Computed values

| compound | space group | system | theory | remark | result |
|---|---|---|---|---|---|
| a-InGaZnO (In:Ga:Zn = 4:2:3) | - | nearest metal to an H on metal at an O vacancy holding one H (charge +1) | LAK on r2SCAN geometries | such values missed their lab check; a learned potential made the glass; some sites include a lasting rearrangement of the glass | size of the quadrupole coupling C_Q of ⁷¹Ga (highest of 7 sites where that is Ga) 27.1 MHz; scatter (1σ) of the size of the quadrupole coupling C_Q of ⁷¹Ga (over 7 sites where that is Ga) 6.4 MHz |
| a-InGaZnO₄ slab with 6.9 surface OH per nm² | - | reaction O-H* + MoO2Cl2 → O-MoOCl2(OH)*, in-plane cell area 1.16 nm² | ωB97M-V//r2SCAN+rVV10 | r2SCAN+rVV10 missed its lab check on barriers; a lower path may exist; one patch of a glass that a learned potential made; the slab has a lower form | transition-state energy (relative to the separated reactants) -1.15 eV |
| rutile SnO2 | P42/mnm | F migration by the vacancy mechanism, path: the lowest for long-range travel, on O's site, paired with a vacancy of O, charge +3 | DFT (PBEsol) | the pair may not be bound; a rival form or path lies close; not checked against measurements | lowest principal value of the saddle's elastic dipole less the ground state's orientation average (positive if it expands the crystal) -4.0 eV; middle principal value of the saddle's elastic dipole less the ground state's orientation average (positive if it expands the crystal) 0.2 eV; highest principal value of the saddle's elastic dipole less the ground state's orientation average (positive if it expands the crystal) 2.9 eV |
| Co(CH3C(O)CHC(CH2)O)(acac)2 adsorbed on Si-terminated CoSi2(111) | - | acac: acetylacetonate | RPBE//rev-vdW-DF2 | the same calculation in rev-vdW-DF2 missed its lab check; some starts fell apart, so it may be short-lived | formation energy (against Co(s), CH4(g), H2O(g) and H2(g)) 20.86 eV |
| pseudomorphic molybdenum on a bare WC (0001) surface terminated by tungsten | - | - | r2SCAN+rVV10 | - | lower principal misfit strain (positive if stretched) (against its own bcc (110)) -7.5 %; higher principal misfit strain (positive if stretched) (against its own bcc (110)) 13.3 %; biaxial misfit strain (positive if stretched) (against fcc (111) at the same volume per atom) 3.8 % |
| gaseous GeMe3(dmae) | - | name: (2-dimethylaminoethoxy)trimethylgermane | binary-encounter-Bethe (BEB) theory on Hartree-Fock orbitals with an ωB97M-V threshold | not checked against measurements | peak total electron-impact ionization cross section 26.0 Å²; electron energy at the peak of the ionization cross section 76 eV |
| diamond-cubic germanium | Fd3̄m | substitutional gold dopant, total magnetic moment 0 μB for q = +1 and 1 μB for q = 0 | HISS + one-dimensional multiphonon theory with HSE06 coupling | the spin is unsure; from an extrapolated curve; such values missed their lab check badly, and real capture can be far faster | direct multiphonon capture cross-section at 300 K (hole capture at charge 0) 2.7e-14 cm² |
| isolated slab with 7 metal-atom layers built from bulk P21/c HfO₂ in the (110) orientation | - | pristine surface | PBEsol on r2SCAN+rVV10 geometries | not checked against measurements | surface energy (mean of both faces) 1.73 J/m²; energy relative to the bulk monoclinic (P21/c) phase 582.5 meV per cation; magnitude of the difference between its faces' vacuum levels 0.07 eV |
| MgIn | P4/mmm | (111) top surface, current in that plane and perpendicular to [1-10], single crystal with fully diffuse surfaces | r2SCAN + a Boltzmann size-effect model | not checked against measurements; its bulk resistivity comes from a calculation that missed its lab check | thin-film resistivity at 295 K (5 nm thick) 13.5 μΩ cm; thin-film resistivity at 295 K (10 nm thick) 9.86 μΩ cm; thin-film resistivity at 295 K (20 nm thick) 7.84 μΩ cm |
| Al adatom on Al(100) | - | - | transition-state theory on r2SCAN+rVV10 | this method missed its lab check on barriers | rate per path of hopping in the easiest direction (25 °C) 170 s⁻¹; rate per path of hopping in the easiest direction (100 °C) 24000 s⁻¹; rate per path of hopping in the easiest direction (250 °C) 6.7e+06 s⁻¹; rate per path of hopping in the easiest direction (400 °C) 1.5e+08 s⁻¹ |
| amorphous SiO₂ with an areal OH density of 4.1 groups/nm² | - | reaction O-H* + O-InMe2* → (O)2InMe* + CH4 (later ligand exchange; following O-H* + InMe3 → O-InMe2* + CH4; the grafted In is bonded to one O of the surface), in-plane supercell area 1.45 nm² | RPBE//r2SCAN+rVV10 | r2SCAN+rVV10 missed its lab check on barriers; one patch of a glass that a learned potential made | activation barrier 1.07 eV; reverse barrier (from the adsorbed products) 1.15 eV |
| SiHCl₃ + clean bixbyite Y₂O₃(111) system | - | not dissociated, surface concentration 0.52E14 cm-2 | r2SCAN+rVV10 | at best metastable, as a reacted form is lower in r2SCAN+rVV10 | net Bader charge on the adsorbate -0.03 e; vacuum level shift on adsorption 0.68 eV |
| gas-phase reaction BMe2Et → BMe2 + Et | - | - | a collision-limit estimate on PBE0-D3(BJ) | not checked against measurements | log10 of an upper bound on the high-pressure rate constant in s⁻¹ (200 °C) -24.3; log10 of an upper bound on the high-pressure rate constant in s⁻¹ (300 °C) -16.6; log10 of an upper bound on the high-pressure rate constant in s⁻¹ (400 °C) -11.1 |
| RuAl(110)/WC-type TaN(0001) CSL heterointerface (Ta-terminated TaN) with interstitial B | - | A = 1.51 nm² per solute, coincidence lattice of 6:10 surface meshes, azimuthal rotation 24.7°, TaN strained by 1.6% and -0.5% | RPBE | the same calculation in r2SCAN missed its lab check; an idealized interface, with no sites tried inside the TaN; the conductor would break within itself first | Rice-Wang change in the work of separation per solute atom (negative if embrittling) (solute on the RuAl fracture surface) -0.27 eV |
| calcium subnitride | R3̄m | crystal structure from r2SCAN | PBEsol + Boltzmann transport with a constant mean free path | the same calculation in r2SCAN missed its lab check; without dispersion, so weakly bound layers or chains may lie too far apart; so anisotropic that a polycrystal's value can lie far from the mean | ordinary weak-field Hall coefficient at 295 K (negative if electron-like) (field along a) -2.43 ×10⁻¹⁰ m³/C; ordinary weak-field Hall coefficient at 295 K (negative if electron-like) (field along c) -4.42 ×10⁻¹⁰ m³/C; ordinary weak-field Hall coefficient at 295 K (negative if electron-like) (averaged over directions) -3.09 ×10⁻¹⁰ m³/C |
| LaF3(0001) | - | reaction La* + 3 F* + 2 H2(g) → La vacancy + LaH2F(g) + 2 HF(g) at a top La atom (originally bonded to 9 F), 1.33 nm² cell | r2SCAN+rVV10 | this method missed its lab check on which materials etch | overall reaction energy per atom removed 11.37 eV |